When ScAlN2 [P3m1] is calculated with optB88-vdW, the formation enthalpy is -1.73 eV/atom.
We ran r2SCAN on CsAgO [I4/mmm] (remark: doubtful: it includes the strain energy of another functional's geometry) and found that its formation enthalpy is -0.89 eV/atom.
When HfZrTi2O8 [C222] is calculated with PBEsol, the formation enthalpy is -3.32 eV/atom.
We ran PBE+U on Ba3NiRhO6 [R-3c] and found that its formation enthalpy is -2.26 eV/atom.
When Si2CGe [R3m] is calculated with LAK (remark: doubtful: it includes the strain energy of another functional's geometry), the formation enthalpy is 0.45 eV/atom.
When Ta2CSi [Pmmn] is calculated with LDA (remark: doubtful: it includes the strain energy of another functional's geometry), the formation enthalpy is -0.35 eV/atom.
We ran PBE+D3 on AlB2As3 [P-6m2] (remark: doubtful: it includes the strain energy of another functional's geometry) and found that its formation enthalpy is 0.27 eV/atom.
When Tl3B2Ta2NbO12 [Amm2] is calculated with r2SCAN, the formation enthalpy is -2.51 eV/atom.
When K2TaNbO6 [Amm2] is calculated with revTPSS (remark: doubtful: it includes the strain energy of another functional's geometry), the formation enthalpy is -2.57 eV/atom.
When Ni3Cd3Te4 [Pm] is calculated with r2SCAN (remark: doubtful: it includes the strain energy of another functional's geometry), the formation enthalpy is -0.15 eV/atom.
When SnGeO2 [Cm] is calculated with LDA (remark: doubtful: it includes the strain energy of another functional's geometry), the formation enthalpy is -1.31 eV/atom.
We ran revTPSS on AgAu4Al [P-6m2] (remark: doubtful: it includes the strain energy of another functional's geometry) and found that its formation enthalpy is -0.13 eV/atom.